## tetragonal Sn2InNi9 (space group P4/mmm)
PBEsol results
net magnetization: 0.03 μB/atom

## AuRhSe2 (space group P63/mmc), +4.5% shear strain between [0001] and [11-20]
mBEEF results
theoretical E_g: 0.57 eV

## Au4Si (space group I-42m)
PBEsol results
near-Fermi-level density of states (DOS, window half-width ≈ 0.2 eV): 0.123 states/eV per atom

## AlBiSe (space group Pnma)
LAK results
remark: doubtful
RI at 589 nm: 3.650
imaginary refractive index (589 nm): 0.377